First-principles data

compound & space group & experiment & functional & remark & bulk modulus B [GPa] \\
\hline
TiIr$_{2}$NiSi$_{4}$ & Pm, no. 6 & - & SevenNet-l3i5 (machine-learned potential) & doubtful: it relaxed to a cell whose proportions differ from the given one's by over 8% & 206 \\
Al$_{2}$AsP & R-3m, no. 166 & - & MACE-MPA-0 (machine-learned potential) & - & 93 \\
Li$_{4}$NiF$_{7}$ & F-43m, no. 216 & - & SevenNet-0 (machine-learned potential) & - & 45 \\
HfZrGe2O8 & I-4 & - & MACE-MPA-0 (machine-learned potential) & - & 210 \\
TeGeO$_{4}$ & Cmmm, no. 65 & - & GGA-PBEsol & - & 186 \\
Sb$_{3}$AlPAs$_{3}$ & Pm, no. 6 & - & GGA-PBE & - & 34 \\
TiSiO4 & Cmmm & - & GGA-PBEsol & - & 257 \\
cubic strontium stannate & Pm-3m, no. 221 & - & LAK & - & 168 \\
PbSiC2 & R3m & - & SevenNet-l3i5 (machine-learned potential) & - & 115 \\
Pd$_{3}$NiSi$_{8}$ & Cmmm, no. 65 & - & SevenNet-l3i5 (machine-learned potential) & - & 126 \\
Ga4PN3 & P-43m & - & PET-OMAD-S (machine-learned potential) & - & 141 \\
Sn$_{3}$Se$_{2}$Te & P-3m1, no. 164 & - & GGA-PBE & - & 47 \\
Bi$_{2}$O$_{2}$Te (bismuth oxytelluride) & I4/mmm, no. 139 & - & PBE+D3(BJ) & - & 77 \\
SnSi$_{3}$O$_{8}$ & Immm, no. 71 & - & SevenNet-l3i5 (machine-learned potential) & - & 229 \\
YLuSi$_{2}$O$_{7}$ & C2, no. 5 & - & GGA-PBEsol & - & 149 \\
bcc iron & Im-3m, no. 229 & bulk modulus 168.3 GPa (isothermal) & r²SCAN & - & 180 \\